Computed values

formula; space group; system; theory; remark; result
wurtz-stannite Cu2CdSiS4; -; phosphorus replacing silicon, under the most favorable growth conditions for the defect; r2SCAN with HSE06 band edges; further charges may be stable; "E_f(q = +1, EF = E_VBM) -0.21 eV; E_f(q = 0, EF = E_VBM) 1.52 eV; E_f(q = -1, EF = E_VBM) 3.17 eV"
zinc-blende SiGe; -; complex formed by carbon replacing silicon and interstitial fluorine, modeled as an ordered alloy; HSE; "C_Si–F_i(+1) can rearrange into a lower defect; the host may rearrange around C_Si–F_i(0)"; "metastable (0/+1) CTL above the VBM 0.75 eV; metastable (0/+1) CTL below the CBM 0.34 eV"
α-AlF3; R-3c, no. 167; sulfur replacing fluorine; r2SCAN with HSE06 band edges; further charges may be stable; "ZPL position for hole capture by a center of charge -1 6.50 eV; lattice reorganization energy λ (h⁺ capture, initial q = -1) 1.47 eV; ⟨ħω⟩ (h⁺ capture, initial q = -1) 70 meV; lower-bound Huang-Rhys factor for capture of a hole by the defect with charge -1 21.0; classical nonradiative hole-trapping barrier (defect charge -1 before capture) 4.31 eV; emission maximum assuming radiative hole capture by a center of charge -1 5.03 eV"
Ca1 O6 Ru2; P-31m, no. 162; (10-11) surface, terminated by half a layer of Ca, with O beneath; r²SCAN; -; "energy of occupied surface states above the valence band maximum 0.62 eV; onset of empty surface states below the bulk CB edge 0.10 eV; tensile surface stress τ averaged over in-plane directions 0.5 N/m"
As1 Ba6 Pd2; C2/m, no. 12; -; r2SCAN+rVV10; -; "monolayer thickness between outermost atomic centers 3.38 Å; repeat distance per layer in the bulk 7.75 Å; shortest interatomic distance between layers 4.90 Å"
O9 S2 Zn3; P2_1/m, no. 11; missing zinc atom, 2e site (0.37, 0.25, 0.26); HSE; -; "(−1/0) CTL above the VBM 0.59 eV; (−1/0) CTL below the CBM 5.03 eV; (−2/−1) CTL above the VBM 1.64 eV; (−2/−1) CTL below the CBM 3.98 eV"
sinoite (Si2ON2); -; molybdenum replacing silicon, under the most favorable growth conditions for the defect; r2SCAN with HSE06 band edges; further charges may be stable; E_f(q = -4, EF = E_VBM) 26.64 eV
BaLaAuTeSe2; Cmcm; -; r2SCAN+rVV10 with HSE06 band edges; -; "p-type pinning energy E_pin(p) − E_VBM -0.17 eV; n-type doping limit below the CBM 0.73 eV"